Computed values

According to PBEsol + Boltzmann transport, hcp Ru(10-11) roughened by a half-monolayer strip of its own atoms between two straight steps (cut with its top layer 0.34 Å above the next, steps about 14.6 Å apart, 79 Å² surface cell) (remark: the same calculation in r2SCAN missed its lab check) has a non-specularity 1 − p of electron scattering (0 if specular) of 0.651, a (ρ_film − ρ0)·t/2 for a thick film with two identical surfaces, averaged over current directions of 5.89 μΩ cm nm, a (ρ − ρ_bulk)·t per surface of a thick film (current along [1-210], ∥ steps) of 4.12 μΩ cm nm and a Δρ·d per surface (thick-film limit, current along [10-1-2], across the steps) of 7.67 μΩ cm nm.
According to PBEsol + Boltzmann transport, fcc Rh(100) with one adsorbed Rh atom per cell (surface cell area 116 Å²) (remark: the same calculation in r2SCAN missed its lab check) has a non-specularity 1 − p of electron scattering (0 if specular) of 0.554, a one surface's contribution to (ρ − ρ0)d in a thick film of 3.72 μΩ cm nm, a diffuse scattering cross-section per defect, σ_diff of 20.1 Å² and a surface-defect resistivity increase times thickness, referred to the clean surface, per 1 nm⁻² of defects of 1.35 μΩ cm nm.
At the PBEsol + Boltzmann transport level, Si-terminated fluorite NiSi2(100) with a flat, clean surface (smallest surface unit cell) (remark: the same calculation in r2SCAN missed its lab check on pure metals) shows a non-specularity 1 − p of electron scattering (0 if specular) of 0.142, a one surface's contribution to (ρ − ρ0)d in a thick film of 2.67 μΩ cm nm, a surface diffuseness 1 − p of the unrelaxed structure (0 = fully specular) of 0.095 and a thickness-normalized surface resistivity contribution, Δρ·t per surface, thick film, hypothetical perfectly diffuse surface of 18.72 μΩ cm nm.
According to r2SCAN + Boltzmann transport, ideal flat Si-terminated IrSi(001) surface in the MnP-type phase, free of adsorbates (termination whose next layer down is (Si) at a depth of 0.79 Å, minimal surface unit cell) (remark: this method missed its lab check on pure metals) has a non-specularity 1 − p of electron scattering (0 if specular) of 0.528, a (ρ_film − ρ0)·t/2 for a thick film with two identical surfaces, averaged over current directions of 46.15 μΩ cm nm, a thickness-normalized surface resistivity contribution, Δρ·t per surface, thick film, [010] current direction of 0.42 μΩ cm nm, a thickness-normalized surface resistivity contribution, Δρ·t per surface, thick film, [100] current direction of 92.01 μΩ cm nm, a surface diffuseness 1 − p of the unrelaxed structure (0 = fully specular) of 0.559 and a thickness-normalized surface resistivity contribution, Δρ·t per surface, thick film, hypothetical perfectly diffuse surface of 87.47 μΩ cm nm.
According to PBEsol + Boltzmann transport, L10 TiAl(111) with one adsorbed O atom per cell (surface cell area 111 Å²) (remark: the same calculation in r2SCAN missed its lab check on pure metals) has a non-specularity 1 − p of electron scattering (0 if specular) of 0.884, a (ρ_film − ρ0)·t/2 for a thick film with two identical surfaces, averaged over current directions of 15.70 μΩ cm nm, a thickness-normalized surface resistivity contribution, Δρ·t per surface, thick film, [1-10] current direction of 12.67 μΩ cm nm, a thickness-normalized surface resistivity contribution, Δρ·t per surface, thick film, [11-2] current direction of 18.74 μΩ cm nm, a diffuse scattering cross-section per defect, σ_diff of 4.4 Å² and a surface-defect resistivity increase times thickness, referred to the clean surface, per 1 nm⁻² of defects of 0.78 μΩ cm nm.
According to r2SCAN + Boltzmann transport, ideal flat Si-terminated CaSi(110) surface in the CrB-type phase, free of adsorbates (termination whose next layer down is (Si) at a depth of 0.57 Å, minimal surface unit cell) (remark: this method missed its lab check on pure metals) has a non-specularity 1 − p of electron scattering (0 if specular) of 0.498, a (ρ_film − ρ0)·t/2 for a thick film with two identical surfaces, averaged over current directions of 32.92 μΩ cm nm, a thickness-normalized surface resistivity contribution, Δρ·t per surface, thick film, [001] current direction of 3.95 μΩ cm nm, a thickness-normalized surface resistivity contribution, Δρ·t per surface, thick film, [1-10] current direction of 61.90 μΩ cm nm, a surface diffuseness 1 − p of the unrelaxed structure (0 = fully specular) of 0.527 and a thickness-normalized surface resistivity contribution, Δρ·t per surface, thick film, hypothetical perfectly diffuse surface of 66.09 μΩ cm nm.
At the LAK + Boltzmann transport level, Pd/Si-terminated Fe2P-type Pd2Si(0001) with one adsorbed F atom per cell (cut with its top layer 1.75 Å above the next (Pd/Si) layer, termination variant 1, 145 Å² surface cell) (remark: the same calculation in r2SCAN missed its lab check on pure metals) shows a non-specularity 1 − p of electron scattering (0 if specular) of 0.190, a one surface's contribution to (ρ − ρ0)d in a thick film of 9.15 μΩ cm nm, a diffuse scattering cross-section per defect, σ_diff of 19.1 Å² and a surface-defect resistivity increase times thickness, referred to the clean surface, per 1 nm⁻² of defects of 9.19 μΩ cm nm.
According to PBEsol + Boltzmann transport, bcc W(110) after random deposition of 4.4 O atoms/nm² and subsequent annealing (sample-averaged (N = 2), 114 Å² surface area per cell) (remark: the same calculation in r2SCAN missed its lab check) has a non-specularity 1 − p of electron scattering (0 if specular) of 0.592, a (ρ_film − ρ0)·t/2 for a thick film with two identical surfaces, averaged over current directions of 7.95 μΩ cm nm, a thickness-normalized surface resistivity contribution, Δρ·t per surface, thick film, [001] current direction of 9.48 μΩ cm nm and a thickness-normalized surface resistivity contribution, Δρ·t per surface, thick film, [1-10] current direction of 6.41 μΩ cm nm.
At the r2SCAN + Boltzmann transport level, MnP-structured RhSi(010) with 1 O adatom/cell (surface cell area 142 Å²) (remark: this method missed its lab check on pure metals) shows a non-specularity 1 − p of electron scattering (0 if specular) of 0.859, a (ρ_film − ρ0)·t/2 for a thick film with two identical surfaces, averaged over current directions of 171.06 μΩ cm nm, a thickness-normalized surface resistivity contribution, Δρ·t per surface, thick film, [100] current direction of 297.28 μΩ cm nm, a thickness-normalized surface resistivity contribution, Δρ·t per surface, thick film, [001] current direction of 45.99 μΩ cm nm, a diffuse scattering cross-section per defect, σ_diff of 18.1 Å² and a surface-defect resistivity increase times thickness, referred to the clean surface, per 1 nm⁻² of defects of 36.01 μΩ cm nm.
At the r2SCAN + Boltzmann transport level, Al-terminated D022 Al3Nb(101) with a flat, clean surface (termination whose next layer down is (Nb) at a depth of 0.88 Å, minimal surface unit cell) (remark: this method missed its lab check on pure metals) shows a non-specularity 1 − p of electron scattering (0 if specular) of 0.480, a (ρ_film − ρ0)·t/2 for a thick film with two identical surfaces, averaged over current directions of 72.67 μΩ cm nm, a thickness-normalized surface resistivity contribution, Δρ·t per surface, thick film, [010] current direction of 32.42 μΩ cm nm, a thickness-normalized surface resistivity contribution, Δρ·t per surface, thick film, [10-1] current direction of 112.93 μΩ cm nm, a surface diffuseness 1 − p of the unrelaxed structure (0 = fully specular) of 0.475 and a thickness-normalized surface resistivity contribution, Δρ·t per surface, thick film, hypothetical perfectly diffuse surface of 151.43 μΩ cm nm.
At the PBEsol + Boltzmann transport level, RuSi(110) surface, CsCl prototype, beneath a thin Al2O3 film quenched from the melt (layer with 52 atoms nm⁻², mean of 2 structures, cell cross-section 96 Å²) (remark: the same calculation in r2SCAN missed its lab check on pure metals; a learned potential made the layer; a wider cell would probably scatter more) shows a non-specularity 1 − p of electron scattering (0 if specular) of 0.475, a (ρ_film − ρ0)·t/2 for a thick film with two identical surfaces, averaged over current directions of 14.74 μΩ cm nm, a thickness-normalized surface resistivity contribution, Δρ·t per surface, thick film, [001] current direction of 12.99 μΩ cm nm and a thickness-normalized surface resistivity contribution, Δρ·t per surface, thick film, [1-10] current direction of 16.49 μΩ cm nm.
At the LAK + Boltzmann transport level, MnP-structured NiSi(010) with 1 Ta adatom/cell (surface cell area 114 Å²) (remark: the same calculation in r2SCAN missed its lab check on pure metals) shows a non-specularity 1 − p of electron scattering (0 if specular) of 0.917, a (ρ_film − ρ0)·t/2 for a thick film with two identical surfaces, averaged over current directions of 19.94 μΩ cm nm, a thickness-normalized surface resistivity contribution, Δρ·t per surface, thick film, [100] current direction of 15.25 μΩ cm nm, a thickness-normalized surface resistivity contribution, Δρ·t per surface, thick film, [001] current direction of 24.62 μΩ cm nm, a diffuse scattering cross-section per defect, σ_diff of 58.9 Å² and a surface-defect resistivity increase times thickness, referred to the clean surface, per 1 nm⁻² of defects of 12.80 μΩ cm nm.